First-principles data

## α′-Ag3In (space group Pm-3m), (311) surface, 7.5 Å film
DFT (PBEsol) results
surface energy: 1.01 J m-2